Simulation summary

Q: What does PBE0-D3(BJ) give for the gas-phase reaction In(NMe2)(OH)2 → In(OH)2 + NMe2 (remark: not checked against measurements)?
A: The enthalpy of bond dissociation at 298 K is 205.5 kJ mol⁻¹ and the reaction entropy at 298 K and 1 bar is 172 J/(mol K).

Q: What does ωB97M-V//PBE0-D3(BJ) give for the gas-phase reaction IrCp(CO)(NH3) → IrCp(CO) + NH3 (remark: not checked against measurements; a ground state's spin is unsure)?
A: The enthalpy of bond dissociation at 298 K is 145.9 kJ mol⁻¹, the ΔGr at 298 K and 1 bar is 99 kJ mol⁻¹, the ΔGr at 500 K and 1 bar is 67 kJ mol⁻¹ and the ΔGr at 700 K and 1 bar is 34 kJ mol⁻¹.

Q: What does ωB97M-V//PBE0-D3(BJ) give for the gas-phase reaction GeMe3(Me-amd) → GeMe3 + Me-amd (Me-amd: N,N'-dimethylacetamidinato) (remark: not checked against measurements; unsure, as CCSD(T) disagrees)?
A: The enthalpy of bond dissociation at 298 K is 328.5 kJ mol⁻¹, the ΔGr at 298 K and 1 bar is 271 kJ mol⁻¹, the ΔGr at 500 K and 1 bar is 230 kJ mol⁻¹ and the ΔGr at 700 K and 1 bar is 189 kJ mol⁻¹.

Q: What does PBE0-D3(BJ) give for the gas-phase reaction TiCl4(py) → TiCl4 + pyridine (py: pyridine) (remark: not checked against measurements)?
A: The enthalpy of bond dissociation at 298 K is 63.0 kJ mol⁻¹ and the reaction entropy at 298 K and 1 bar is 155 J/(mol K).

Task: estimate the ωB97M-V//PBE0-D3(BJ) result for the gas-phase reaction MoEt4 → MoEt3 + Et.
Answer: enthalpy of bond dissociation at 298 K 244.4 kJ mol⁻¹, ΔGr at 298 K and 1 bar 185 kJ mol⁻¹, ΔGr at 500 K and 1 bar 143 kJ mol⁻¹ and ΔGr at 700 K and 1 bar 102 kJ mol⁻¹

Task: estimate the ωB97M-V//PBE0-D3(BJ) result for the gas-phase reaction SbCl3(SMe2) → SbCl3 + Me2S (remark: not checked against measurements).
Answer: enthalpy of bond dissociation at 298 K 37.6 kJ mol⁻¹, ΔGr at 298 K and 1 bar -5 kJ mol⁻¹, ΔGr at 500 K and 1 bar -37 kJ mol⁻¹ and ΔGr at 700 K and 1 bar -69 kJ mol⁻¹

Task: estimate the ωB97M(2)//PBE0-D3(BJ) result for the gas-phase reaction SOCl2 → SOCl + Cl (remark: not checked against measurements).
Answer: enthalpy of bond dissociation at 298 K 210.0 kJ mol⁻¹

Q: What does PBE0-D3(BJ) give for the gas-phase reaction Ga(OH)2 → Ga(OH) + OH (remark: not checked against measurements)?
A: The enthalpy of bond dissociation at 298 K is 212.2 kJ mol⁻¹ and the reaction entropy at 298 K and 1 bar is 139 J/(mol K).

Q: What does ωB97M-V//PBE0-D3(BJ) in PySCF give for the gas-phase reaction SeCl(OSiMe3) → SeCl + OSiMe3 (remark: not checked against measurements)?
A: The enthalpy of bond dissociation at 298 K is 277.7 kJ mol⁻¹.

Task: estimate the ωB97M-V//PBE0-D3(BJ) result for the gas-phase reaction AlH3(CO) → AlH3 + CO (remark: this method missed its lab check).
Answer: enthalpy of bond dissociation at 298 K 40.8 kJ mol⁻¹, ΔGr at 298 K and 1 bar 5 kJ mol⁻¹, ΔGr at 500 K and 1 bar -20 kJ mol⁻¹ and ΔGr at 700 K and 1 bar -43 kJ mol⁻¹

Q: What does ωB97M-V//PBE0-D3(BJ) give for the gas-phase reaction MoF2 → MoF + F?
A: The enthalpy of bond dissociation at 298 K is 510.1 kJ mol⁻¹, the ΔGr at 298 K and 1 bar is 476 kJ mol⁻¹, the ΔGr at 500 K and 1 bar is 452 kJ mol⁻¹ and the ΔGr at 700 K and 1 bar is 429 kJ mol⁻¹.

Task: estimate the ωB97M(2)//PBE0-D3(BJ) result for the gas-phase reaction GeH3(SMe) → GeH3 + SMe (remark: not checked against measurements).
Answer: enthalpy of bond dissociation at 298 K 310.0 kJ mol⁻¹

Q: What does CCSD(T)//PBE0-D3(BJ) give for the gas-phase reaction TaCl3(NH2)2 → TaCl3(NH2) + NH2 (remark: not checked against measurements)?
A: The enthalpy of bond dissociation at 298 K is 359.1 kJ mol⁻¹.

Task: estimate the CCSD(T)//PBE0-D3(BJ) result for the gas-phase reaction GeCl3(NEtMe) → GeCl3 + NEtMe (remark: not checked against measurements).
Answer: enthalpy of bond dissociation at 298 K 314.9 kJ mol⁻¹

Q: What does CCSD(T)//PBE0-D3(BJ) give for the gas-phase reaction BCl2(NHtBu) → BCl2 + NHtBu (remark: not checked against measurements)?
A: The enthalpy of bond dissociation at 298 K is 539.5 kJ mol⁻¹.

Q: What does r2SCAN-D4//PBE0-D3(BJ) give for the gas-phase reaction MoCl5(NHtBu) → MoCl5 + NHtBu (remark: not checked against measurements)?
A: The enthalpy of bond dissociation at 298 K is 147.3 kJ mol⁻¹.

Task: estimate the ωB97M-V//PBE0-D3(BJ) result for the gas-phase reaction WOF4(NH2Me) → WOF4 + MeNH2 (remark: this method missed its lab check).
Answer: enthalpy of bond dissociation at 298 K 116.1 kJ mol⁻¹, ΔGr at 298 K and 1 bar 70 kJ mol⁻¹, ΔGr at 500 K and 1 bar 38 kJ mol⁻¹ and ΔGr at 700 K and 1 bar 8 kJ mol⁻¹

Task: estimate the ωB97M-V//PBE0-D3(BJ) result for the gas-phase reaction ZnMe(SMe) → ZnMe + SMe (remark: not checked against measurements).
Answer: enthalpy of bond dissociation at 298 K 327.6 kJ mol⁻¹, ΔGr at 298 K and 1 bar 286 kJ mol⁻¹, ΔGr at 500 K and 1 bar 255 kJ mol⁻¹ and ΔGr at 700 K and 1 bar 225 kJ mol⁻¹

Task: estimate the PBE0-D3(BJ) result for the gas-phase reaction Ge(OAc)2 → Ge(OAc) + OAc (remark: not checked against measurements).
Answer: enthalpy of bond dissociation at 298 K 384.4 kJ mol⁻¹ and reaction entropy at 298 K and 1 bar 188 J/(mol K)

Q: What does PBE0-D3(BJ) give for the gas-phase reaction GeH2Cl2 → GeHCl2 + H?
A: The enthalpy of bond dissociation at 298 K is 322.8 kJ mol⁻¹ and the reaction entropy at 298 K and 1 bar is 125 J/(mol K).

Task: estimate the ωB97M-V//PBE0-D3(BJ) result for the gas-phase reaction SnCl3I → SnCl3 + I.
Answer: enthalpy of bond dissociation at 298 K 225.4 kJ mol⁻¹, ΔGr at 298 K and 1 bar 185 kJ mol⁻¹, ΔGr at 500 K and 1 bar 156 kJ mol⁻¹ and ΔGr at 700 K and 1 bar 127 kJ mol⁻¹

Q: What does CCSD(T)//PBE0-D3(BJ) give for the gas-phase reaction InH2(SiH3) → InH(SiH3) + H (remark: not checked against measurements)?
A: The enthalpy of bond dissociation at 298 K is 294.0 kJ mol⁻¹.

Q: What does PBE0-D3(BJ) give for the gas-phase reaction PdI → Pd + I (remark: not checked against measurements)?
A: The enthalpy of bond dissociation at 298 K is 203.5 kJ mol⁻¹ and the reaction entropy at 298 K and 1 bar is 79 J/(mol K).

Task: estimate the CCSD(T)//PBE0-D3(BJ) result for the gas-phase reaction Si(NMe2)3(OCH2CF3) → Si(NMe2)3 + OCH2CF3 (remark: not checked against measurements).
Answer: enthalpy of bond dissociation at 298 K 527.2 kJ mol⁻¹

Task: estimate the r2SCAN-D4//PBE0-D3(BJ) result for the gas-phase reaction LaCl2(NiPr2) → LaCl2 + NiPr2 (remark: not checked against measurements).
Answer: enthalpy of bond dissociation at 298 K 349.2 kJ mol⁻¹

Q: What does PBE0-D3(BJ) give for the gas-phase reaction CHBr3 → CHBr2 + Br?
A: The enthalpy of bond dissociation at 298 K is 241.3 kJ mol⁻¹ and the reaction entropy at 298 K and 1 bar is 149 J/(mol K).

Q: What does ωB97M-V//PBE0-D3(BJ) give for the gas-phase reaction AlBr3(NH3) → AlBr3 + NH3 (remark: this method missed its lab check)?
A: The enthalpy of bond dissociation at 298 K is 150.5 kJ mol⁻¹, the ΔGr at 298 K and 1 bar is 109 kJ mol⁻¹, the ΔGr at 500 K and 1 bar is 80 kJ mol⁻¹ and the ΔGr at 700 K and 1 bar is 51 kJ mol⁻¹.

Task: estimate the ωB97M(2)//PBE0-D3(BJ) result for the gas-phase reaction GeH3(OH) → GeH3 + OH (remark: not checked against measurements).
Answer: enthalpy of bond dissociation at 298 K 420.5 kJ mol⁻¹

Q: What does PBE0-D3(BJ) give for the gas-phase reaction Pd(EtCp)2 → Pd(EtCp) + EtCp (remark: not checked against measurements; a ground state's spin is unsure)?
A: The enthalpy of bond dissociation at 298 K is 244.3 kJ mol⁻¹ and the reaction entropy at 298 K and 1 bar is 200 J/(mol K).

Task: estimate the r2SCAN-D4//PBE0-D3(BJ) result for the gas-phase reaction CoCp(CO)(CNMe) → CoCp(CNMe) + CO (CNMe: methyl isocyanide) (remark: this method missed its lab check).
Answer: enthalpy of bond dissociation at 298 K 190.4 kJ mol⁻¹

Task: estimate the PBE0-D3(BJ) result for the gas-phase reaction SnHBr3 → SnHBr2 + Br.
Answer: enthalpy of bond dissociation at 298 K 303.1 kJ mol⁻¹ and reaction entropy at 298 K and 1 bar 146 J/(mol K)

Q: What does PBE0-D3(BJ) give for the gas-phase reaction GaCl3(OH2) → GaCl3 + H2O (remark: this method missed its lab check)?
A: The enthalpy of bond dissociation at 298 K is 76.4 kJ mol⁻¹ and the reaction entropy at 298 K and 1 bar is 125 J/(mol K).